crystal & system & theory & remark & C_Q(¹⁴N) [MHz] & atomic spin population (Voronoi partitioning) [electrons] \\
\hline
w-aluminum nitride & Zn_Al–Be_Al, charge +1, spin 3/2, about Cs symmetry, nucleus: N with 3 Al at 1.89 Å, with the most spin & r2SCAN on HSE06 geometries & a lower, rearranged state exists; a state with opposed spins is lower; the ground state is unsure & 5.45 & 0.744 \\